At the HSE06 ΔSCF on r2SCAN geometries level, Zr-site Y complexed with a missing O atom in monoclinic zirconium dioxide (charge -1, on the O site with 3 Zr at 2.05 to 2.16 Å, atom: Zr with 6 O at 2.05 to 2.31 Å, 2.0 Å from the defect) (remark: such values missed their lab check, which had only other elements) shows a binding-energy shift of the Zr 3d photoemission peak from its position in the defect-free material of -1.48 eV. According to HSE06, F on O's site next to N on O's site in α-Al2O3 (R-3c) (charge -1, spin 1/2, about C1 symmetry, nucleus: O with 4 Al at 1.82 to 2.01 Å, 3.46 Å from the atom with the most spin) (remark: this charge is never the stable one) has a p-projected spin magnetization within the atom's PAW sphere of 0.004 electrons. According to HSE06-D3(BJ)//r2SCAN+rVV10, the reaction SiHCl2* → SiHCl* + Cl* (decomposition of an adsorbed fragment; the group's Cl moves to a surface Ge atom that is bonded to its site, and its Si atom bonds to a surface Ge atom that is bonded to its site) at neighbouring atoms of two dimers in one row (Ge-SiHCl2 and Ge-H) on otherwise adsorbate-free Ge(001)-(2×1) (periodic surface cell, 2.56 nm²) (remark: r2SCAN+rVV10 missed its lab check on barriers; a state with two lone dangling bonds may have a lower, spin-polarized form; the reference surface relaxed to a lower form) has a reaction barrier of 0.93 eV and a reverse barrier of 0.58 eV. At the HSE06 level, O on As's site in InAl3As4 (P-43m) (an ordered alloy) shows a r_min(O–Al), charge state q = +1 of 1.84 Å, an O off-site displacement, q = +1 of 0.65 Å, a r_min(O–Al), charge state q = -1 of 1.76 Å and an O off-site displacement, q = -1 of 1.06 Å. According to PBE0-D3(BJ)//ωB97X-D3(BJ), the gas-phase protolysis Zr(NH2)3Cl + NH3 → Zr(NH2)4 + HCl (remark: the same calculation in ωB97M-V missed its lab check on transition metals' reaction enthalpies) has an enthalpy change of the reaction at 298 K of 115.9 kJ mol⁻¹. According to HSE06-D3(BJ)//r2SCAN+rVV10, the ligand transfer F* + Si(CH3)4 → CH3* + SiF(CH3)3, which hands CH3 to a top Hf atom (originally bonded to 6 F) on HfF4(-111) (1.78 nm² cell) (remark: r2SCAN+rVV10 missed its lab check on barriers) has an E_a from the adsorbed state of 1.46 eV, a transition state energy with respect to the separated reactants of 0.99 eV, a reverse activation barrier relative to the adsorbed products of 0.87 eV and an effective activation energy E_a,eff (largest uphill climb from any state to a later one, desorption included) of 1.46 eV. According to ωB97M-V//ωB97X-D3(BJ), gaseous CoCp(thf) (name: (cyclopentadienyl)(tetrahydrofuran)cobalt) has a weight of Co-centered 3d orbitals in the vertical-ionization hole orbital of 92 %, a weight of C-centered 2p orbitals in the vertical-ionization hole orbital of 6 % and an RMS radius of the vertically ionized orbital of 1.0 Å. According to LDA on r2SCAN+rVV10 geometries, a shorted capacitor of polar (Pca21) Hf0.5Zr0.5O2 (001) on Ti-ended TiN(111) and under Ta(110) (8 cation planes thick, ordered alloy, rock-salt TiN and bcc Ta strained to fit the film, abrupt single-domain model, polarization counted from cubic fluorite, polarized toward the top interface) (remark: not checked against measurements) has an internal electric field along the film normal (positive along the polarization) of 3.6 MV/cm.